Computed values

r2SCAN predicts that a Ga atom (bonded to 5 O; 2.34 Å from the defect) at an O vacancy holding two H (charge +2; as one H on metal and a hydroxyl; the missing O was bonded to 2 In, 1 Ga and 1 Zn; nearest metals In at 2.0 Å, Zn at 2.1 Å, Ga at 2.3 Å, In at 2.8 Å and Zn at 3.2 Å) in amorphous InGaZnO4 (remark: not checked against measurements; a learned potential made the glass; without the cell's charged background, about 0.2 eV higher per unit of positive charge; with the core hole its sign may differ) has an initial-state Ga 1s core-level shift (CLS) from the mean Ga binding energy in the defect-free film of 0.12 eV and an initial-state contribution to the Ga 1s binding energy shift, referenced to the same atom with no defect present of 0.34 eV.